Simulation summary

Formula; Symmetry; Method; Remark; Excess enthalpy over a mechanical mixture of P3m1 Rb2KNb3O9 and P3m1 Rb2KTa3O9 [meV/atom]
Rb2KTaNb2O9; P3m1; SOGGA11-X; doubtful: it includes the strain energy of another functional's geometry; 3.713